Simulation summary

## AgMg2BaSi (I4mm)
r2SCAN meta-GGA results
volume: 25 Å³/atom

## Ga6NbTi (P4/mmm)
r2SCAN meta-GGA results
volume: 16 Å³/atom

## PdCo4Sc5 (P4/mmm)
r2SCAN meta-GGA results
volume: 16 Å³/atom

## BiRhBaSb (Cmcm)
r2SCAN+rVV10 results
volume: 28 Å³/atom

## Dy3CeRb3Se8 (R-3m)
r2SCAN+rVV10 results
volume: 32 Å³/atom

## Sc2Pt2Zn15 (R-3m)
r2SCAN meta-GGA results
volume: 15 Å³/atom

## MnZr2B2 (P4/mbm)
r2SCAN meta-GGA results
volume: 13 Å³/atom

## Ba2Pd6ZnBi (C2/m)
r2SCAN meta-GGA results
volume: 23 Å³/atom

## PdMnAs2 (Pmn21)
r2SCAN meta-GGA results
volume: 17 Å³/atom

## C9H11Br2NO5 (P-1)
r2SCAN+rVV10 results
volume: 10 Å³/atom

## AlPdCoHf (F-43m)
r2SCAN meta-GGA results
volume: 15 Å³/atom

## CoTaHf2 (P4/mmm)
r2SCAN meta-GGA results
volume: 18 Å³/atom